Crystal  Symmetry  Method  Remark  Bulk modulus [GPa]  experiment
Sc3ZnS  Pm-3m  hybrid DFT (HSE06)  -  80  -
MgHg2MnTe4  P-4m2  DFT-PBEsol  not the ground state  41  -
AgCd2GaSe4  I-4  PET-OMat-S (machine-learned potential)  -  47  -
Ir3RhP4S4  R3  DFT-PBEsol  -  206  -
Rh8CoNi  P2/m  DFT-PBEsol  -  278  -
Hf3Ir6Zn2Ga  Immm  MACE-MPA-0 (machine-learned potential)  -  233  -
Sr5CaAs4P2  Amm2  DFT-PBEsol  -  46  -
Mg2ScAu  P4mm  PET-OMat-S (machine-learned potential)  -  57  -
AgCuZnSiSe4  I-4  DFT-PBEsol  -  67  -
FePdP  P4/nmm  SevenNet-l3i5 (machine-learned potential)  -  223  -
BeCd3Se4  I-42m  DFT-PBEsol  -  58  -
tantalum tetraboride  P63/mmc  DFT (r2SCAN)  -  267  -
MgB2Se4  I4/m  PET-OMat-S+D3(BJ) (machine-learned potential)  -  33  -
TiMoCN  P4mm  DFT-PBEsol  -  318  -
MgCd2Ge3As6  C2  DFT-PBEsol  -  58  -
NbMn  Pm-3m  PET-OMat-S (machine-learned potential)  -  208  -
Mg2CrSO8  Amm2  DFT-PBEsol  -  67  -
D03 Mg3Y  Fm-3m  DFT-PBEsol  -  43  -
Zr2Ir2BiSb  P-4m2  DFT (LDA)  -  164  -
In4NP2As  Amm2  DFT-PBEsol  -  70  -
InGeO3  P-31m  MACE-MPA-0 (machine-learned potential)  -  99  -
ordered ScAl0.5Ga0.5  Fm-3m  DFT (LDA)  -  88  -
CuAu-ordered copper aluminum diselenide  -  DFT (r2SCAN)  -  73  CuAlSe2 (chalcopyrite, I-42d): bulk modulus 84 GPa
ordered Hf1.5Zr0.5Al  P-3m1  MACE-MPA-0 (machine-learned potential)  -  118  -
La2Pd2SiAs  P-6m2  DFT-PBEsol  -  101  -
SnPbHf2O6  R3m  DFT-PBEsol  -  134  -
LiAuS  Cmcm  vdW-DF3-opt2  -  24  -
YHI2  P63/mmc  optB88-vdW  -  29  -
BaMgOPo  P63mc  DFT-PBEsol  -  41  -
YRh2NiB  P4/mmm  DFT-PBEsol  -  191  -
CaHgI2  R-3m  rev-vdW-DF2  -  9  -
ordered HgS0.8Se0.2  R3m  DFT-PBEsol  -  58  -